Computed values

According to PET-OMat-S (machine-learned potential), SeTl (F-43m) has a formation energy of -0.19 eV/atom. Experimentally, SeTl (I4/mcm) has a formation enthalpy of -14.65 kcal/mol (298 K). According to PBE, BMg6NZn2 (P4/mmm) has a formation energy of -0.02 eV/atom.